BiInS2 [P21/m]; r²SCAN+rVV10; net spin moment 0.00 μB/atom
Ni₂CrO₅ [I4₁/amd]; DFT-HSE06; calculated direct gap Eg^dir 1.67 eV; theoretical density 4.46 g cm⁻³; energy relative to competing phases 81 meV atom⁻¹
BiMoO4 [C2/c]; DFT-r2SCAN; highest magnetic moment on any atom 0.49 μB; saturation magnetic polarisation Js 0.13 T; spin polarization ratio at the Fermi energy (absolute value) 80 %; ferromagnetic stabilization energy relative to the lowest competing magnetic order 23 meV per magnetic atom
Gd₆WO₁₂ [R3̄]; DFT-r2SCAN; highest magnetic moment on any atom 6.83 μB; saturation magnetic polarisation Js 0.00 T; ferromagnetic stabilization energy relative to the lowest competing magnetic order -5 meV per magnetic atom
MgIrAs₂Se₆ [P2₁]; r²SCAN+rVV10; theoretical density 6.50 g cm⁻³; energy relative to competing phases 80 meV atom⁻¹
YCuZnAs₂ [P3m1]; DFT-HSE06; calculated direct gap Eg^dir 1.18 eV
LiTaNb₂N₄ [Pmma]; DFT-r2SCAN; net spin moment 0.00 μB/atom
Ba5(BO3)3Cl [C2221]; DFT-r2SCAN; incompressibility 68 GPa
Sr₃YScAs₄ [P2₁/m]; DFT-r2SCAN; theoretical density 4.34 g cm⁻³; energy relative to competing phases 96 meV atom⁻¹; crystal binding energy relative to isolated atoms 4.21 eV atom⁻¹
BiRu2O5 [Pnma]; r²SCAN+rVV10; average volume per atom 11.3 A^3/atom
C11b niobium disilicide (102) surface [I4/mmm]; DFT-r2SCAN; E_surf 1.94 J m⁻²
Co₄B₆O₁₃ [I4̄3m]; r²SCAN+U; net spin moment 0.00 μB/atom